Simulation summary

Within r²SCAN, Cs$_2$KReO$_4$ (space group I$\bar{4}$, No. 82) is found to have a cell volume per atom of 22.2 Å³ per atom.

CHCuN$_7$ (space group P2$_1$2$_1$2$_1$, No. 19) was studied in r²SCAN+rVV10 shifted to the HSE06 gap, where its real part of the refractive index for E ∥ a at 589 nm equals 1.94, its refractive index at 589 nm for light polarized along b equals 2.21 and its n (E ∥ c, λ = 589 nm) equals 1.71.

Within r²SCAN, CrFe2Rh (space group I-4m2) is found to have a saturation magnetization of 0.70 T and a spin polarization P at the Fermi energy of -39 %.

Tm15S22 (space group C2/m) was studied in r²SCAN, where its interband imaginary permittivity ε″ at 0.5 eV equals 1.9, its interband imaginary permittivity ε″ at 0.75 eV equals 2.2, its interband imaginary permittivity ε″ at 1 eV equals 0.80, its interband imaginary permittivity ε″ at 1.25 eV equals 0.58, its interband imaginary permittivity ε″ at 1.5 eV equals 0.64 and its interband imaginary permittivity ε″ at 2 eV equals 0.17.

PdAuZn$_2$ (space group P4/mmm, No. 123) was studied in r²SCAN, where its bulk modulus K equals 148 GPa.

Within r²SCAN+rVV10 shifted to the HSE06 gap, Sb2Se3 (space group C2/m) is found to have a static refractive index n(0) of 4.26, a clamped-ion dielectric permittivity ε(∞) of 18.1, an index of refraction at 589 nm of 5.17, a birefringence Δn at long wavelengths of 0.385, a birefringence value (Δn) at λ = 589 nm of 1.695 and a threshold energy for direct absorption of 1 per micrometer of 1.03 eV. Experimentally, Sb2Se3 (Pnma) has an electronic permittivity of 13.7 (along a, 300 K, infrared reflectance). Experimentally, Sb2Se3 (amorphous) has a refractive index of 4.013 (at 633 nm, ellipsometry).

Within r²SCAN+rVV10, C11H12CoN2O4 (space group P-1) is found to have a C44 of 6.1 GPa, a C55 of 7.4 GPa, a C66 of 8.7 GPa, a C14 of -1.5 GPa, a C15 of 2.8 GPa and a C16 of -1.2 GPa.

Within r²SCAN+U shifted to the HSE06 gap, SrNiPdO$_4$ (space group Imma, No. 74) is found to have a static refractive index n(0) of 2.35, a clamped-ion dielectric permittivity ε(∞) of 5.52, an index of refraction at 589 nm of 2.54, a birefringence Δn at long wavelengths of 0.217, a birefringence value (Δn) at λ = 589 nm of 0.288 and a threshold energy for direct absorption of 1 per micrometer of 2.40 eV.